Computed values

formula, theory, remark, segregation energy relative to the most stable site in bulk Ir (negative = favourable) [eV]
diffusion of sulfur along a Σ7 (321)[1̄11] symmetrical tilt grain boundary in face-centered cubic iridium, RPBE, the same calculation in r2SCAN missed its lab check, -1.82